DFT results

With DD-PBE0 on HSE06 geometries, we obtain for substitutional Os on the Zr site in m-ZrO<sub>2</sub> (charge +2, spin 1, about C1 symmetry, nucleus: Zr with 7 O at 2.04 to 2.27 Å, 3.46 Å from the atom with the most spin) (remark: hardly checked against measurements for such a metal; the isotropic part lacks core polarization) an anisotropic component (A∥ − A<sub>iso</sub>)/2 of the ⁹¹Zr hyperfine tensor of -1.03 MHz.